Calculated properties

According to r2SCAN on HSE06 geometries, As on N's site next to Li on Ga's site in wurtzite GaN in P63mc (charge -1, spin 1/2, about C3v symmetry, nucleus: Ga with 4 N at 1.90 to 1.97 Å and 1 Li at 2.64 Å, 4.64 Å from the atom with the most spin, mean of 3 alike) has a C$_{Q}$(⁶⁹Ga) of -10.2 MHz and a ∫(ρ↑ − ρ↓) dV over the atom's Voronoi cell of 0.005 electrons.
At the PBEsol on HSE06 geometries level, Ge on Ga's site next to Mg on Ga's site in beta-Ga2O3 in C2/m (charge +1, spin 1/2, on the Ga site with 4 O at a mean 1.84 Å and the Ga site with 6 O at a mean 2.00 Å, about C1 symmetry, nucleus: Ga with 4 O at 1.82 to 1.91 Å, 3.27 Å from the atom with the most spin) (remark: the sign means little, as η is near 1) shows a C$_{Q}$(⁶⁹Ga) of 23.5 MHz.